At the r²SCAN level, a ZrIn2F6(010) slab (C2/m, No. 12) (11.6 Å thin film) shows a surface energy of 0.2 J/m2.

According to WC, an Au5YLa4(101) slab (P4/mmm, No. 123) (14.4 Å thin film) (remark: doubtful: it includes the strain energy of another functional's geometry) has a surface energy of 1.3 J/m2.

According to r2SCAN+SOC, a La2NBi(100) slab (P4/nmm, No. 129) (9.5 Å thin film) (remark: doubtful: it includes the strain energy of another functional's geometry) has a surface energy of 0.8 J/m2.

According to HISS, an ordered Cd0.5Hg0.5S0.5Se0.5(100) slab (Pmn2_1, No. 31) (6.3 Å thin film) (remark: doubtful: it includes the strain energy of another functional's geometry) has a surface energy of 0.3 J/m2.

At the PET-OMAD-S (machine-learned potential) level, an Ir5Mo(110) slab (C2/m, No. 12) (10.4 Å thin film) shows a surface energy of 3.3 J/m2.

At the MACE-MPA-0 (machine-learned potential) level, a tetragonal rutile VO2(101) slab (7.2 Å thin film) shows a surface energy of 0.9 J/m2.

According to HSE03, a TaTi(101) slab (P4/mmm, No. 123) (10.3 Å thin film) (remark: doubtful: it includes the strain energy of another functional's geometry) has a surface energy of 2.5 J/m2.

According to LDA, a K2HOBr(010) slab (P2_1/m, No. 11) (4.2 Å thin film) (remark: doubtful: it includes the strain energy of another functional's geometry) has a surface energy of 0.3 J/m2.

At the PBEsol level, a MnLaSi(100) slab (P4/nmm, No. 129) (6.0 Å thin film) shows a surface energy of 1.4 J/m2.

According to r²SCAN, an OsSrO3(001) slab (C2/m, No. 12) (12.3 Å thin film) has a surface energy of 0.9 J/m2.

According to PBEsol, the (110) surface of RuCoCu2 (P4/mmm) (8.8 Å film) has a surface energy of 2.3 J/m2.

At the PBEsol level, a SnInAu2(100) slab (Pmmn, No. 59) (6.4 Å thin film) shows a surface energy of 0.8 J/m2.